| crystal | case | functional | remark | activation energy [eV] | Eb,rev referenced to the adsorbed products [eV] |
|---|---|---|---|---|---|
| otherwise H-terminated Si(001)-(2×1) | reaction Si2H5* + H* → SiH2* + SiH4(g) (elimination from an adsorbed fragment; the group's SiH3 leaves with the other site's H) at neighbouring atoms of two dimers in one row (Ge-Si2H5 and Ge-H), 2.36 nm² cell | r2SCAN+rVV10 | not checked against measurements | 2.30 | 1.47 |